Computed values

Q: What does PET-OMAD-S (machine-learned potential) give for trigonal Mg2Sn4CN [P-3m1]?
A: The volume is 19 A^3/atom.

Task: estimate the SCAN+rVV10 result for trigonal TiSnPtSe6 [P312] (pressure: 2 GPa).
Answer: volume 23 A^3/atom

Q: What does PET-OMAD-S (machine-learned potential) give for monoclinic CaWAs3 [C2/m]?
A: The min. optical phonon freq. at Γ (imag. as negative) is 53.43 cm⁻¹.

Task: estimate the r2SCAN+D3(BJ) result for monoclinic VNi2Te6 [C2/m].
Answer: enthalpy of formation -0.3 eV per atom

Task: estimate the MACE-MPA-0 (machine-learned potential) result for tetragonal CoAlGe [P4_2/mmc].
Answer: energy relative to the ordered P4/nmm structure -33.06 meV/atom

Task: estimate the MACE-MPA-0 (machine-learned potential) result for cubic Ca3MgO [Pm-3m].
Answer: bulk modulus B 39 GPa

Task: estimate the PET-MAD-S 1.6 (machine-learned potential) result for orthorhombic TaPt6Pb [Amm2] (under biaxial strain of -0.5% in the (100) plane).
Answer: E(ε) − E(0) 0.642 meV/atom and average in-plane stress (σ_xx + σ_yy)/2 (tensile > 0) -1.232 GPa

Q: What does r2SCAN+D3(BJ) give for monoclinic C10H8BrN3O2 [P2_1/m]?
A: The unit-cell edge length a is 6.920 angstrom, the b lattice parameter is 6.730 angstrom, the lattice parameter c is 11.36 angstrom, the theoretical density is 1.842 g/cc, the nearest-neighbor distance averaged over all atoms is 1.202 angstrom and the interaxial angle β in the conventional cell is 106.0 °.

Q: What does B3PW91 give for trigonal MgCdS2 [P3m1]?
A: The calculated minimum direct band gap is 3.361 eV.

Q: What does r2SCAN+SOC give for rhombohedral copper metasilicate [R3c]?
A: The maximum spin magnetic moment on a single atom is 0.634 μ_B and the maximum absolute site-resolved orbital moment m_orb is 0.084 μ_B.

Q: What does HSE06 give for orthorhombic PdAg2Se [Cmcm] ((001) biaxial strain, ε_∥ = -2.25%, ε_⊥ = 0)?
A: The calculated bandgap energy is 0.0 eV.

Task: estimate the PET-OMat-S (machine-learned potential) result for CoIrF6 [P3].
Answer: bulk modulus B 34 GPa